Computed values

Calculations on Ca3Ag7Zn4 (C2/m) with r²SCAN (remark: metallic, and in good metals electrons carry most of the heat) yield a bulk over shear modulus of 3.04, a longitudinal sound speed of 3.78 km/s, a transverse sound speed of 1.81 km/s, a mean sound speed of 2.03 km/s, a Debye temperature of 223 K and a minimum lattice thermal conductivity of 0.56 W/(m K).
With r²SCAN, we obtain for HfMnZn4 (F-43m) (remark: metallic, and in good metals electrons carry most of the heat) a bulk over shear modulus of 1.74, a longitudinal sound speed of 4.51 km/s, a transverse sound speed of 2.57 km/s, a mean sound speed of 2.86 km/s, a Debye temperature of 346 K and a minimum lattice thermal conductivity of 0.89 W/(m K).